{"compound": "Ca2Au3Zn4In", "space_group": "P-4m2, #115", "method": "DFT-r2SCAN", "plasma energy ħω_p [eV]": 5.64, "Fermi-surface rms average of vF [×10⁵ m/s]": 7.45, "resistivity–mean free path product (ρλ) [×10⁻¹⁶ Ω m²]": 12.4, "plasma frequency along the direction where it is lowest [eV]": 3.77, "largest principal plasma frequency [eV]": 6.37, "ρ × λ (best axis) [×10⁻¹⁶ Ω m²]": 9.85}
{"compound": "La2NiRh2", "space_group": "Cmce, #64", "method": "DFT-r2SCAN", "plasma energy ħω_p [eV]": 2.43, "Fermi-surface rms average of vF [×10⁵ m/s]": 3.25, "resistivity–mean free path product (ρλ) [×10⁻¹⁶ Ω m²]": 28.8, "plasma frequency along the direction where it is lowest [eV]": 2.31, "largest principal plasma frequency [eV]": 2.57, "ρ × λ (best axis) [×10⁻¹⁶ Ω m²]": 25.8}